* bare α-quartz SiO₂(0001) reconstructed with surface Si-O-Si bridges, band of the antisymmetric Si-C stretch of CH3 bonded to Si (mixed with the rock of CH3 bonded to Si; one mode per cell) at the reacting site after the step SiMe3(NMe2) → SiMe3* + NMe2*, simulation cell of 1.4 nm²: PBEsol (remark: not checked against measurements; the product may have lower forms) integrated IR absorption intensity per cell, polarised along the surface normal 0.5 km/mol